Computed values

## ordered GaTe0.5Se0.5 (space group No. 186), 2D sheet, 1 layer
HLE16 results
remark: doubtful
ionization potential: 7.15 eV

## Sr3Fe2SnO9 (space group P-3)
N12 results
electronic DOS in a window of about ±0.4 eV centered on the Fermi energy: 0.319 states/eV per atom
spin polarization near E_F: -28.82 %
largest atomic spin magnetic moment: 2.686 μB

## La2OSe2 (space group No. 36), (110) surface, 8.0 Å film
PBEsol+D3(BJ) results
ionization potential: 4.76 eV

## hcp Ru (space group No. 194), silver at a substitutional site, 2.78% Ag
r2SCAN results
electronic DOS in a window of about ±0.4 eV centered on the Fermi energy: 0.773 states/eV per atom

## Al2CrNb3C2 (space group No. 156)
PBEsol results
single-crystal elastic constant C33: 304.2 GPa
single-crystal elastic constant C44: 147.7 GPa
Hill-averaged Poisson ratio: 0.231
polycrystalline P-wave velocity: 7.450 km s⁻¹
S-wave velocity of the polycrystalline material: 4.407 km s⁻¹
elastic Debye temperature θ_D: 610.9 K

## CuFeAg2As2O8 (space group No. 81)
HSE06 results
remark: doubtful: it relaxed to a cell whose proportions differ from the given one's by over 8%
calculated E_g: 1.61 eV

## Au3FrSe2 (space group No. 164), substitutional magnesium impurity at the gold site, 1 in 18
HSE06 results
substitution energy: 0.41 eV

## K2HfH4F2 (space group Amm2)
HSE06 results
conduction-band effective mass: 1.70 m0